Computed values

Task: estimate the ωB97M-V//r2SCAN+rVV10 result for the etch step (*CH2)2(*O)SiF + H(g) → (*CH2)(*O)SiHF + *CH2• (H• breaking the Si-C back bond, from the Si side; CH2 in place of two of the site's O neighbours) on silanol-terminated alpha-cristobalite SiO2 (101) surface, 4.9 OH nm⁻², all single silanols (1.63 nm² slab cell) (remark: r2SCAN+rVV10 missed its lab check on barriers; semilocal DFT tends to lower or remove radicals' barriers).
Answer: barrier height measured from the adsorbed state 0.81 eV, transition-state energy relative to the separated reactants 0.86 eV, backward reaction barrier 0.64 eV and overall energy barrier (largest energy rise from any state to any later state) 0.86 eV

Task: estimate the PBE0-D3(BJ) on r2SCAN+rVV10 geometries result for one Ne atom in methylated silica glass (SiCOH) with three Si atoms for every two methyl groups (simulation cell Si27C18O45H54) (remark: not checked against measurements; the glass is a bond-switching model; in some cells a lower path may be missing, or the top is approximate, as no saddle converged).
Answer: activation energy for permeation, from the gas phase to the top of the easiest path through the glass (median of 5 cells) 0.07 eV and activation energy for diffusion, from the most stable site to the top of the easiest path through the glass (median of 5 cells) 0.16 eV

Q: What does r2SCAN meta-GGA give for a suspended (100)-oriented film, 1.14 nm in thickness, of Rh (Fm-3m, no. 225) (6 atomic layers thick, top surface covered by an ordered oxygen overlayer at 6.9 atoms nm⁻², T = 300 K, current ∥ [011], from atomic-sphere projections)?
A: The ballistic conductance fraction on the O adatoms is 1.6 %, the fraction of the ballistic conductance carried by layer 1 from the top is 15.9 %, the fraction of the ballistic conductance carried by layer 2 from the top is 18.3 %, the fraction of the ballistic conductance carried by layer 3 from the top is 16.2 %, the fraction of the ballistic conductance carried by layer 4 from the top is 13.8 % and the fraction of the ballistic conductance carried by layer 5 from the top is 16.8 %.

Q: What does rev-vdW-DF2 give for a single W atom adsorbed on a suspended 2H-MoS2 monolayer?
A: The thermodynamically stable charge state with the Fermi level at mid-gap is 0.00 e.

Task: estimate the r2SCAN on r2SCAN+rVV10 geometries result for the reaction P=O + H2O → P(OH)-OH of one molecule with one P=O bond in BPSG (Si28B6P4O75 model, Si:B:P = 14:3:2) (at one 1.45 Å bond picked as typical, with the attacked P bonded to O at 1.45, O at 1.57, O at 1.57 and O at 1.58 Å, and the double bond's O to P at 1.45 Å, the 2nd of 2 such) (remark: barely checked against measurements; the glass is a bond-switching model; probably about 0.2 eV too low, to judge by coupled cluster on molecules).
Answer: barrier height ΔE‡ relative to the infinitely separated molecule and glass 1.07 eV and energy barrier relative to the most stable pre-reaction complex at the bond 1.70 eV

Task: estimate the PBE0-D3(BJ)/SMD//B3LYP-D4 result for the V-O bond-breaking step in wet etching of V2O5 (modeled by the VO(OH)2-OVO(OH)2 cluster) by liquid water (3 extra explicit H2O, pure water, hydrolysis reaction) (remark: this method missed its lab check; the change with temperature is unreliable; the metal has fewer neighbors than in many solids, so may react far more easily than its film; the metal may hold too few waters; ωB97M-V's barriers on metals are below measured ones; forms with a further bridge, which can be much lower, were left out).
Answer: common logarithm of the transition-state theory (TST) rate per bond per second in pure water at 80 °C 1.7 and common logarithm of the transition-state theory (TST) rate per bond per second in pure water at 160 °C 1.8

Q: What does HSE06 on r2SCAN geometries give for an O atom (bonded to 1 Ga and 2 Zn at 1.85 to 1.95 Å) in low-density amorphous InGaZnO4 (4.75 g/cm³) (defect-free, melt-quenched sample 8) (remark: such values missed their lab check; a learned potential made the glass)?
A: The nuclear quadrupole coupling constant C_Q of ¹⁷O is 4.81 MHz.

Task: estimate the HISS result for amorphous In2O3 with one O atom replaced by N (O site initially coordinated by four In (2.15, 2.17, 2.20, 2.33 Å), Fermi level at the CBM, chemical potentials from ½N2 and ½O2) (remark: a learned potential made the glass; not checked against measurements, and a related check on crystals missed; a single hole may be bound too weakly; one site in one model).
Answer: energy required to form the defect in charge state 0 4.68 eV

Task: estimate the RPBE result for L10 PtZn (P4/mmm, no. 123) (remark: not checked against measurements).
Answer: electron-phonon coupling constant λ 0.162, λ_tr along the a axis 0.157, λ_tr along the c axis 0.174 and ω_log 11.2 meV

Task: estimate the DD-r2SCAN result for antimony replacing gallium (Sb_{Ga}) in β-Ga2O3 (lowest formation energy configuration for each q) (remark: not checked against measurements).
Answer: P_min (q = 0), lowest principal value of the elastic dipole tensor P_ij (P > 0 for expansion) 14.7 eV, middle principal value of the elastic dipole tensor P_ij at q = 0 (positive = expands the crystal) 20.1 eV and maximum eigenvalue of the elastic dipole tensor P_ij for q = 0 (positive = expansive) 20.8 eV

Q: What does rev-vdW-DF2 give for COOH on Mo(110) (remark: this method missed its lab check)?
A: The reaction energy to form it from the gases H2O, CH4 and H2 is 0.56 eV.

Q: What does HSE06 on r2SCAN geometries give for an O atom (bonded to 4 In; 3.28 Å from the defect) at an O vacancy holding one H (charge -1; as H on metal; the missing O was bonded to 3 In; nearest metals In at 1.8 Å, In at 2.0 Å, In at 2.5 Å, Zn at 2.6 Å and In at 3.6 Å) in a-In–Ga–Zn–O with cation ratio In:Ga:Zn = 3:1:1 (remark: such values missed their lab check; a learned potential made the glass; metals trap two of the electrons, and in HSE06 such forms are almost never as stable as charge +1)?
A: The nuclear quadrupole coupling constant C_Q of ¹⁷O is -2.03 MHz.

Task: estimate the ωB97M-V//ωB97X-D3(BJ) result for electron ionization of gaseous IrCl(CO) with neutral loss of IrCl to leave CO⁺ and 2 free electrons (remark: not checked against measurements).
Answer: thermodynamic energy threshold E_thr at 0 K 16.59 eV

Q: What does B2GP-PLYP-D3(BJ)//ωB97X-D3(BJ) give for the gas-phase ion-pair formation e⁻ + CHCl=CHCl → CHClCH⁺ (rearranged) + Cl⁻ + e⁻ (parent molecule: (Z)-1,2-dichloroethylene) (remark: not checked against measurements)?
A: The thermodynamic energy threshold E_thr at 0 K is 8.40 eV.

Task: estimate the HSE06 on r2SCAN geometries result for an O atom (bonded to 1 In, 1 Ga and 1 Zn; 2.90 Å from the defect) at an O vacancy holding one H (charge -1; as H on metal; the missing O was bonded to 3 In; nearest metals In at 1.5 Å, In at 2.2 Å, Ga at 2.5 Å, In at 2.7 Å and In at 3.5 Å) in a-In–Ga–Zn–O with cation ratio In:Ga:Zn = 3:1:2 (remark: such values missed their lab check; a learned potential made the glass; it may ionize in a larger cell; metals trap two of the electrons, and in HSE06 such forms are almost never as stable as charge +1; includes a lasting rearrangement of the glass).
Answer: nuclear quadrupole coupling constant C_Q of ¹⁷O 3.89 MHz

Task: estimate the ωB97M-V//r2SCAN+rVV10 result for NH3 adsorbed on chlorinated α-Al2O3(0001), with 5.1 terminal Cl and 5.1 bridging OH per nm² (molecular adsorption, coverage 0.73 nm⁻²) (remark: not checked against measurements; at best metastable, as a reacted form is lower in r2SCAN+rVV10).
Answer: E_ad (negative values indicate attraction to the surface) -0.98 eV